First-principles data

TiHfSi₄ (F222), neutral vacancy on the silicon sublattice (14-fold site), 36-atom simulation cell, with respect to the elemental phases by r2SCAN meta-GGA => formation energy 2.14 eV